| Compound | Symmetry | System | Theory | Remark | Substitution energy [eV] |
|---|---|---|---|---|---|
| ZrCo2 | Fd-3m | substitutional Ni on the Co site (NiCo), 1 of 16 replaced | PBEsol | - | -0.13 |
| TaTi3Si4 | Pmmm | substitutional Al on the Si site (AlSi) (site 1 of 2), 1 of 16 replaced | PBEsol | - | 0.39 |
| Al3SbAs2 | Imm2 | substitutional Se on the Sb site (SeSb), 1 of 5 replaced | PET-MAD-S 1.6 (machine-learned potential) | - | -1.10 |
| In2GaSb2As | Cm | Mg substituting for Ga, 1 in 6 | PET-MAD-S 1.6 (machine-learned potential) | - | -0.03 |
| ScAlTa2O8 | Imm2 | substitutional F on the O site (FO) (site 1 of 4), 1 of 24 replaced | RPBE | doubtful: it includes the strain energy of another functional's geometry | 0.65 |
| InGaSe2 | P3m1 | substitutional Al on the Ga site (AlGa) (site 2 of 2), 1 of 8 replaced | PBEsol+D3(BJ) | doubtful: it includes the strain energy of another functional's geometry | -0.23 |
| Hf5GaSn3 | P63/mcm | substitutional Ti on the Hf site (TiHf) (8-fold site), 1 of 20 replaced | r²SCAN+SOC | doubtful: it includes the strain energy of another functional's geometry | 0.03 |
| VNbSe4 | P-6m2 | substitutional Ge on the Nb site (Ge_Nb), 1 of 4 replaced | SevenNet-0 (machine-learned potential) | doubtful: it includes the strain energy of another functional's geometry | 2.41 |
| ZrTiH2 | Pmmm | substitutional Hf on the Ti site (HfTi), 1 of 8 replaced | r2SCAN | - | -0.10 |
| Al2Ga2SiO8 | C2/m | substitutional Ge on the Ga site (GeGa), 1 of 4 replaced | PBEsol | doubtful: it includes the strain energy of another functional's geometry | 2.76 |
| Ga5PAs4 | Cm | substitutional Si on the As site (SiAs) (site 1 of 4), 1 of 20 replaced | r2SCAN | doubtful | 1.57 |
| Sr4As2O | I4/mmm | Ge substituting for As, 1 in 10 | PET-OMat-S (machine-learned potential) | - | 1.98 |
| γ-Ge3N4 | Fd-3m | C substituting for N, 1 in 16 | PBEsol | - | 3.32 |
| InAlPAs | R3m | substitutional Ge on the In site (GeIn), 1 of 7 replaced | PBE+D3 | doubtful: it includes the strain energy of another functional's geometry | 0.87 |
| Se | P3121 | substitutional Sb (SbSe), doped at 1 in 27, biaxially strained by -1% in the (0001) plane | r2SCAN | doubtful: it includes the strain energy of another functional's geometry | -0.41 |
| Cd2Zn4S5Se | P3m1 | Ag substituting for Cd (next to 1 S and 3 Se), 1 in 6 | PET-MAD-S 1.6 (machine-learned potential) | - | 1.53 |
| InGa2Al5N8 | P-42m | Cd substituting for Al (site 2 of 2), 1 in 10 | r2SCAN | doubtful: it includes the strain energy of another functional's geometry | 6.27 |
| InGaPAs | P-4m2 | substitutional Cd on the Ga site (CdGa), ε_biaxial = +1.5%, strain plane (001) in the ordered-cell basis, doping level 1/8 | PBEsol | doubtful | 1.03 |
| AlIn3P4 | P-43m | Hg substituting for Al, 1 in 4 | r2SCAN | doubtful | 2.46 |
| CdCl2 | - | substitutional Se on the Cl site (SeCl) in a sheet, 1 of 24 replaced | LDA | doubtful: it includes the strain energy of another functional's geometry | 3.07 |
| Zr3TiC4 | Pm-3m | Cl substituting for C (next to 6 Zr), 1 in 16 | PET-OMAD-S (machine-learned potential) | - | -0.28 |
| TaNbN2 | P-6m2 | substitutional Zr on the Nb site (ZrNb), 1 of 9 replaced | PET-OMAD-S (machine-learned potential) | - | -0.70 |
| beta-Si3N4 | P63/m | substitutional Ge on the N site (GeN) (site 1 of 2), 1 of 16 replaced | PBEsol | doubtful | 6.87 |
| NbW2MoSe8 | Pmm2 | Te substituting for Se (next to 2 Mo and 1 W), 1 in 16 | r2SCAN | doubtful: it includes the strain energy of another functional's geometry | 0.73 |